Crystal, System, Theory, Substitutional energy [eV]
inverse perovskite Sm3InN, "point defect Tl(In), 1-in-8 replacement", SevenNet-l3i5 (machine-learned potential), 0.34